First-principles data

| formula | space group | case | functional | remark | result |
|---|---|---|---|---|---|
| silicon nitride Si-N scission by HF2⁻ with NH4⁺ (aqueous, cluster model Si(OH)2F-NHSiH3) | - | with 3 extra water molecules treated explicitly, 1 mol L⁻¹ preassembled etchant, via an associative pathway | ωB97M-V/SMD//B3LYP-D4 | this method missed its lab check; the change with temperature is unreliable; ωB97M-V's Si-N barriers are far below those from measured etch rates | Gibbs energy barrier at 80 °C (largest rise from the reactants or any minimum reached first) 54.3 kJ/mol; log10 of the Eyring rate per bond in s⁻¹ (80 °C, 1 mol/L of preassociated etchant) 4.8 |
| bare Co(0001) | - | ordered monolayer of the thiol C12H26S (R-SH → RS* + ½ H2, R = dodecyl), 3.81 molecules per nm², 1 per cell | r2SCAN+rVV10 on rev-vdW-DF2 geometries | not checked against measurements | reaction energy per molecule (from the uncoated surface and the gas, negative if favourable) -2.70 eV; work function of the uncoated surface 5.12 eV |
| ligand-exchange reaction (COD)Pt(CH3)2 + Al(CH3)2Cl → (COD)Pt(CH3)Cl + Al(CH3)3 in the gas phase | - | cod: 1,5-cyclooctadiene | transition-state theory with Eckart tunneling on ωB97M-V//ωB97X-D3(BJ) | not checked against measurements; part of the path wasn't followed, so the barrier may be higher; overstated, as the saddle lies below the reactants | log10 of the rate constant in cm³ molecule⁻¹ s⁻¹ (100 °C, high-pressure limit) -16.9; log10 of the rate constant in cm³ molecule⁻¹ s⁻¹ (200 °C, high-pressure limit) -16.4; log10 of the rate constant in cm³ molecule⁻¹ s⁻¹ (300 °C, high-pressure limit) -16.2; log10 of the rate constant in cm³ molecule⁻¹ s⁻¹ (400 °C, high-pressure limit) -16.2 |
| clean TiN(100) | - | ordered monolayer of the alcohol C4H10O (R-OH → RO* + ½ H2, R = butyl), 4.48 molecules per square nanometre, with 2 in the computational cell | BEEF-vdW on rev-vdW-DF2 geometries | not checked against measurements | reaction energy per molecule (from the uncoated surface and the gas, negative if favourable) -1.34 eV; work function of the uncoated surface 3.14 eV |
| homogeneous gas reaction WOF4 + BCl3 → W(BCl2O)ClF4 (addition route) | - | - | transition-state theory with Eckart tunneling on ωB97M-V//ωB97X-D3(BJ) | not checked against measurements; may be far slower at low pressure | log10 of the reaction probability per collision (100 °C, high-pressure limit) -12.3; log10 of the reaction probability per collision (200 °C, high-pressure limit) -10.8; log10 of the reaction probability per collision (300 °C, high-pressure limit) -9.8; log10 of the reaction probability per collision (400 °C, high-pressure limit) -9.0 |
| the reactant complex of the gas-phase protolysis MoBr4 + H2O2 → Mo(OOH)Br3 + HBr | - | triplet | ωB97M-V//ωB97X-D3(BJ) | not checked against measurements | enthalpy at 298 K relative to the separated reactants -56.6 kJ/mol |
| amorphous HfO2 with a surface OH density of 6.7 nm⁻² | - | Zr atom (in Cl3Zr; bonded to 3 Cl, and to 2 O of the surface) of the adsorbed product of the step O-H* + ZrCl4 → O-ZrCl3* + HCl, coverage = 0.84/nm2 | r2SCAN ΔSCF on r2SCAN+rVV10 geometries | its lab check passed, but had no case like this; one small patch, and a learned potential made the glass; its calibration, in a metal, may not carry over; the product may have lower forms; less sure for a transition metal in a compound | core-level Zr 3d5/2 binding energy (from the vacuum level of the adsorbate-free surface, calibrated to one measured line) 186.43 eV |
| bilayer of GaSe-type GaInS2 (S-In-Ga-S from the bottom) on GaSe in AbbA BaaB stacking | - | anion positions in capital letters, lowest plane first, strained to remove the lattice mismatch | DFT-LDA | not checked against measurements | interlayer spacing between the facing atomic planes 3.024 Å; electrostatic potential step (vacuum above minus below) 279.7 mV; interlayer shear mode of rigid layers 14.0 cm-1; interlayer breathing mode of rigid layers 27.7 cm-1 |
| Sn/Cu(111) (single adatom) | - | - | r2SCAN+rVV10 | this method missed its lab check on metal adatoms | adsorption energy from the free atom (negative if bound) -3.612 eV |
| (010)-oriented β-Ga2O3 with a hydroxylated surface (terminal OH: 5.8 × 10¹⁴ cm⁻², bridging OH: 5.8 × 10¹⁴ cm⁻²) | - | O atom (in CH4GaO; bonded to H and Ga, and to Ga of the surface; accepting an H bond from O) of the adsorbed product of the step O-GaMe2* + H2O → O-GaMe(OH)* + CH4 (earlier: GaMe3 binds at O-H and loses Me as CH4), coverage = 0.73/nm2 | HSE06 ΔSCF on r2SCAN+rVV10 geometries | its lab check passed, but had no case like this; the product may have lower forms | core-level O 1s binding energy (from the vacuum level of the adsorbate-free surface, calibrated to one measured line) 537.28 eV; core-level O 1s binding-energy shift (relative to the substrate's own line) 1.52 eV |
| Ta(110) whose terrace holds 0.8 F atoms per nm² | - | etch step *Ta + *F → TaF(g) (the Ta is an adatom, and takes F from the terrace), lateral cell area of 1.23 nm² | r2SCAN+rVV10 | not checked against measurements; a higher saddle may lie on the way | activation barrier 0.79 eV; reverse barrier (from the adsorbed products) 0.63 eV |
| RhCl(CO) adsorbed on silicon-terminated RhSi(011) with the MnP structure (lattice axes b < a < c) and a precoverage of 3.8 Cl per nm² | - | simulation cell of 1.58 nm² in the surface plane | rev-vdW-DF2 | - | shortest bond from adsorbate Rh to surface Si 2.27 Å; shortest bond from adsorbate Rh to surface Rh 2.69 Å; shortest bond from adsorbate Cl to surface Rh 2.58 Å; Rh-C bond length within the adsorbate 1.88 Å; C-O bond length within the adsorbate 1.15 Å; Rh-Cl bond length within the adsorbate 2.37 Å |
| gaseous Ir(Me-amd)(C2H4) | - | name: (N,N'-dimethylacetamidinato)(ethylene)iridium | G0W0@ωB97X-D3(BJ)//ωB97X-D3(BJ) | not checked against measurements | binding energy of occupied level 19 (counted from the highest, with levels of like energy grouped) 18.7 eV; binding energy of occupied level 20 (counted from the highest, with levels of like energy grouped) 21.3 eV; binding energy of occupied level 21 (counted from the highest, with levels of like energy grouped) 23.3 eV; binding energy of occupied level 22 (counted from the highest, with levels of like energy grouped) 24.0 eV; binding energy of occupied level 23 (counted from the highest, with levels of like energy grouped) 26.7 eV; binding energy of occupied level 24 (counted from the highest, with levels of like energy grouped) 29.4 eV |
| Ga on Sn's site in free-standing monolayer SnSe (puckered) | - | - | HSE06 hybrid DFT | not checked against measurements | formation energy when neutral (from solid Ga and α-Sn) 0.47 eV |
| hydroxylated wurtzite ZnO(0001) (5.6 bridging OH/nm²) | - | surface Zn atom (bonded to 3 O, and to I of the adsorbate; 1.2 Å below the adsorbate-free surface's top heavy atom; one of 2 alike) beside reacted SiH2I2 (split into SiH2 (on O) and 2 × I (on Zn)), coverage = 0.92/nm2 | r2SCAN ΔSCF on r2SCAN+rVV10 geometries | its lab check passed, but had no case like this; the slab has an unscreened polarization field; the slab's own field lowers the top's lines by roughly 0.2 eV against the substrate's; its calibration, in a metal, may not carry over; other products may be lower | core-level Zn 2p3/2 binding energy (from the vacuum level of the adsorbate-free surface, calibrated to one measured line) 1024.40 eV |
| interstitial O near the interface of amorphous HfO2 on amorphous In3GaZn2O8 | - | 1.0 Å into the amorphous HfO2 from interface 1, bonded to 1 In + 2 O at charge +2, bonded to 1 Hf + 1 In + 1 Zn at charge -2 | r2SCAN meta-GGA | one site in one model; the same calculation in HSE06 missed its lab check | transition level above valence band of amorphous In3GaZn2O8 (0/-2) 0.63 eV |
| In-Ga-Zn oxide (amorphous, 5:1:3 metal atomic ratio) | - | O atom (bonded to 3 In and 1 Zn; 2.68 Å from the defect) at an O vacancy holding one H (charge -1; as H on metal; the missing O was bonded to 2 In, 1 Ga and 1 Zn; nearest metals Ga at 1.8 Å, In at 2.1 Å, In at 2.2 Å, Zn at 2.2 Å and In at 3.5 Å) | HSE06 on r2SCAN geometries | such values missed their lab check; a learned potential made the glass; it may ionize in a larger cell; metals trap two of the electrons, and in HSE06 such forms are almost never as stable as charge +1 | quadrupole coupling C_Q of ¹⁷O -4.13 MHz |
| Pca2₁ ZrO2 with 6.25% Na on cation sites, compensated by vacancies on 4.69% of O sites | - | zero pressure, one Zr30Na2O61 SQS | r2SCAN meta-GGA | not checked against measurements | Hill bulk modulus 186 GPa; Hill shear modulus 86 GPa |
| methanol on the bare TaC(100) surface | - | molecular adsorbate, areal density 0.78 nm⁻² | r2SCAN+rVV10 | - | deformation energy of the surface 0.07 eV; deformation energy of the adsorbate 0.02 eV; interaction energy of the deformed adsorbate and surface -1.09 eV; nonlocal dispersion term of the adsorption energy -0.23 eV; zero-point energy change on adsorption 0.06 eV; highest harmonic wavenumber of the adsorbate 3694 cm-1 |
| sublimation 1/2 Nb2(C3H9NSi)2(NMe2)6(s) → NbC9H27N4Si(g) (C3H9NSi has SMILES C[Si](C)(C)[N-2]) | - | hypothetical molecular crystal built by substitution into the Ta analogue's structure, P-1, 6 f.u. per primitive cell | rev-vdW-DF2 | this method missed its lab check on differences between like compounds; this functional's sublimation energies depend on the pseudopotentials | static sublimation energy (no vibrations) 120.4 kJ/mol; sublimation enthalpy at 298 K (estimated as the static energy minus 2RT) 115.4 kJ/mol |
| HZO | Pc, monoclinic | N at the O position next to N at the O position, polar o-phase, (001)-layered Hf/Zr superlattice, q = +3, spin-1/2, sites: O with 2 Hf + 1 Zr at 2.11 Å on average, and O with 2 Hf + 2 Zr at 2.19 Å on average, ~C1 local symmetry | r2SCAN on HSE06 geometries | - | net spin on all the Hf atoms 0.05 electrons; net spin on all the N atoms 0.75 electrons; net spin on all the O atoms 0.13 electrons; net spin on all the Zr atoms 0.07 electrons |
| decomposition of SiH2I2* to SiHI2* + H* over silicon-terminated tetragonal WSi2(112) with preadsorbed bromine (6.4 atoms/nm²) | - | simulation cell of 1.24 nm² in the surface plane | rev-vdW-DF2 | the layer has a lower arrangement that the search missed; the surface itself rearranges; the layer rearranges into a higher form than its reference, and a lower one may exist | Si-H distance in the transition state (breaking bond) 1.76 Å; magnitude of the transition state's imaginary frequency (rigid slab) 270 cm-1; net Bader charge on the adsorbate in the transition state -0.26 e; zero-point correction to the forward barrier -0.12 eV |
| Mg solute diffusion along the fcc-Al Σ7 (321)/[-111] symmetric tilt GB | - | - | RPBE | the same calculation in r2SCAN missed its lab check; may depend on the cell's width | migration barrier of the Mg interstitial or interstitialcy (along [-111]) 0.80 eV; migration barrier of the Mg interstitial or interstitialcy (along [1-45]) 0.80 eV |
| amorphous oxide of Ga and Zn in the atomic ratio 1:5 | - | O atom (neighbours Ga at 1.80 Å (which has 3 O), Zn at 2.06 Å (4 O), Zn at 2.11 Å (4 O), Zn at 2.16 Å (4 O); 2.41 Å from the defect) at an O vacancy (charge +2; the missing O was bonded to 2 Ga and 1 Zn; nearest metals Ga at 1.9 Å, Zn at 2.2 Å, Zn at 3.3 Å, Zn at 3.5 Å and Zn at 3.5 Å) | r2SCAN meta-GGA | such values missed their lab check; a learned potential made the glass; includes a lasting rearrangement of the glass | quadrupole coupling C_Q of ¹⁷O 4.82 MHz; field-gradient asymmetry η 0.56 |
| HfSiO4 | I41/amd | Fe on Hf's site, charge 0, spin 3, about C1 symmetry, nucleus: O with 1 Si at 1.63 Å, 1 Fe at 1.99 Å and 1 Hf at 2.23 Å, 1.99 Å from the atom with the most spin, mean of 2 alike | HSE06 hybrid DFT | the ground state is unsure | isotropic ¹⁷O hyperfine coupling a -12.4 MHz; axial ¹⁷O hyperfine coupling b (A∥ = a + 2b) -1.83 MHz; net spin on the atom (in its Voronoi cell) 0.090 electrons; net s spin on the atom (in its PAW sphere) 0.009 electrons; net p spin on the atom (in its PAW sphere) 0.071 electrons |
| InGaZnO4 (space group R3m) doped with 1.4×10²¹ cm⁻³ As on 11.1% of the Ga sites | - | Ga and Zn on separate crystal planes, periodically arranged neutral dopants, cell fixed to the undoped r2SCAN one, site point group m, spin-orbit interaction omitted | LAK on r2SCAN geometries | not checked against measurements; another form is close in energy, and other methods may prefer it | mean energy of the As p level in the conduction band (above the valence band edge) 4.64 eV; bottom of the As p level in the conduction band (above the valence band edge) 4.44 eV; top of the As p level in the conduction band (above the valence band edge) 4.95 eV; filling of the As p level in the conduction band 0.0 %; share on As of the As p level in the conduction band 34 % |
| vitreous Zr2Al2O7 | - | reaction Zr-O + HBr → Zr-Br + H-O of one molecule with one Zr-O bond, single typical site, bond length 2.19 Å, first shell of target Zr: 7 O, of leaving O: 1 Al and 3 Zr, angles to the bond at O: 101°, 105°, 114° | PBE0-D3(BJ) on r2SCAN+rVV10 geometries | a learned potential made the glass; the attacked bond doesn't fully break | calculated gap of the cell at Γ (in the product) 5.49 eV |
| molybdenum disilicide | I4/mmm, tetragonal | Rh impurity, chemical-potential range limited by precipitation of the pure elements or by vacancies forming spontaneously, without other compounds as competing phases | RPBE on r2SCAN geometries | the same calculation in r2SCAN missed its lab check; may not be converged with the cell's size; this route is in doubt | equilibrium activation energy of diffusion by Mo vacancies, from its most stable site (Mo-rich) 9.00 eV; equilibrium activation energy of diffusion by Si vacancies, from its most stable site (Mo-rich) 2.51 eV; equilibrium activation energy of diffusion by Mo vacancies, from its most stable site (Si-rich) 7.62 eV; equilibrium activation energy of diffusion by Si vacancies, from its most stable site (Si-rich) 5.27 eV |
| monoclinic zirconium oxide | P2_1/c, monoclinic | Se at the O position, charge +1, spin 1/2, on the O site with 3 Zr at a mean 2.09 Å, about C1 symmetry, nucleus: Se with 2 O at 2.42 to 2.58 Å and 4 Zr at 2.52 to 2.95 Å, part of the defect and with the most spin | HSE06 hybrid DFT | this charge is never the stable one; the isotropic part lacks core polarization; in a test radical the isotropic part was over 25% off the all-electron value | isotropic ⁷⁷Se hyperfine coupling a 17.8 MHz; axial ⁷⁷Se hyperfine coupling b (A∥ = a + 2b) 318 MHz |
| protonolysis reaction MoF5(g) + N2H4(g) → Mo(NH2NH)F4(g) + HF(g) | - | - | PBE0-D3(BJ)//ωB97X-D3(BJ) | the same calculation in ωB97M-V missed its lab check on transition metals' reaction enthalpies | reaction enthalpy at 298 K -46.6 kJ/mol |
| amorphous oxide of In and Ga in the atomic ratio 2:1 | - | O atom (neighbours Ga at 1.93 Å (which has 5 O), In at 2.16 Å (5 O), In at 2.20 Å (6 O), In at 2.25 Å (5 O); 2.39 Å from the defect) at an O vacancy holding one H (charge +1; as H on metal; the missing O was bonded to 2 In and 2 Ga; nearest metals Ga at 2.0 Å, In at 2.0 Å, In at 2.2 Å, Ga at 2.5 Å and Ga at 3.7 Å) | LAK on r2SCAN geometries | such values missed their lab check; a learned potential made the glass | quadrupole coupling C_Q of ¹⁷O 3.22 MHz; field-gradient asymmetry η 0.86 |
| diffusion of the Al self-interstitial along the coincidence interface of NiAl(110) with N-terminated wurtzite AlN(000-1) | - | periodic interface cell with 8:11 surface cells, 12.4° between the lattices, AlN strain 3.7% × -2.7% | RPBE | the same calculation in r2SCAN missed its lab check; an idealized interface; the defect's lowest form includes an antisite, and might come apart | segregation energy from the same defect in bulk NiAl (negative if bound) -4.70 eV |